First-principles data

## YMoO3 in Pnma
r2SCAN+U results
rms displacement at 298 K (Y, a): 0.063 Å
rms displacement at 298 K (Y, b): 0.089 Å
rms displacement at 298 K (Y, c): 0.073 Å
rms displacement at 298 K (Mo, a): 0.054 Å
rms displacement at 298 K (Mo, b): 0.061 Å
rms displacement at 298 K (Mo, c): 0.058 Å

## Ba2YCu5S6 in C2/m, for T = 300 K
r2SCAN results
lattice thermal conductivity within one 100 nm grain (a): 0.79 W/(m K)
lattice thermal conductivity within one 100 nm grain (b): 1.4 W/(m K)
lattice thermal conductivity within one 100 nm grain (c): 0.84 W/(m K)

## thenardite-type Cd2SiO4, for T = 600 K
r2SCAN results
frequency below which heat is carried in 100 nm grains (50%): 63 cm-1
frequency below which heat is carried in 100 nm grains (90%): 362 cm-1

## Zn2Fe3CrO8 in R-3m, for T = 300 K
r2SCAN+U results
median free path (heat carriers): 190 nm
median speed (heat carriers): 3.6 km/s
median lifetime (heat carriers): 40 ps